We ran r²SCAN+rVV10 on ordered Cs<sub>2</sub>Sn<sub>0.5</sub>Ge<sub>0.5</sub>S<sub>3</sub> [#8] and found that its electrons per atom (filled shells, Cs 5p) is 6.0, its band centre from the valence band top (filled shells, Cs 5p) is -7.35 eV, its electrons per atom (filled shells, Sn 5s) is 1.1, its band centre from the valence band top (filled shells, Sn 5s) is -7.80 eV, its electrons per atom (filled shells, Sn 5p) is 2.0 and its electrons per atom (filled shells, Ge 4s) is 1.2.

We ran r2SCAN meta-GGA on FePt<sub>4</sub> intermetallic [#166] and found that its unscreened plasma energy of free electrons is 7.04 eV, its least unscreened plasma energy over polarisations is 4.91 eV, its plasmonic quality −ε1/ε2 at 633 nm is 0.81, its sunlight absorbed by an opaque piece is 25 %, its daylight through a 10 nm film is 19 % and its width of hyperbolic range is 0.00 eV.

We ran r2SCAN meta-GGA on Sr<sub>2</sub>Ir<sub>2</sub>InSn<sub>3</sub> intermetallic [#8] and found that its formation energy is -0.6 eV/atom.

We ran r²SCAN+rVV10 on C9H25IN3NaO [C2/m] and found that its volume is 9 Å³/atom.

When Cu3AmTe3 [R-3] is calculated with r2SCAN meta-GGA, the states at Fermi level with spin-orbit coupling is 0.57 per eV per atom.

We ran r²SCAN+rVV10 on PbCdI4 [C2/m] and found that its field gradient Vzz (Pb) is 3.42 ×10²¹ V/m², its field gradient's asymmetry (Pb) is 0.86, its field gradient Vzz (Cd) is -1.28 ×10²¹ V/m² and its field gradient's asymmetry (Cd) is 0.75.

We ran r2SCAN meta-GGA on ordered ScGa<sub>1.5</sub>Al<sub>1.5</sub> [#47] and found that its electrons per atom (filled shells, Sc 3d) is 2.2, its band centre from the Fermi level (filled shells, Sc 3d) is -2.27 eV, its electrons per atom (filled shells, Ga 4s) is 1.1, its band centre from the Fermi level (filled shells, Ga 4s) is -6.77 eV, its electrons per atom (filled shells, Ga 4p) is 2.2 and its band centre from the Fermi level (filled shells, Ga 4p) is -3.74 eV.

When WPt<sub>6</sub>In intermetallic [#123] is calculated with r2SCAN meta-GGA, the interband ε2 (0.5 eV) is 39, the interband ε2 (0.75 eV) is 38, the interband ε2 (1 eV) is 36, the interband ε2 (1.25 eV) is 32, the interband ε2 (1.5 eV) is 36 and the interband ε2 (2 eV) is 39.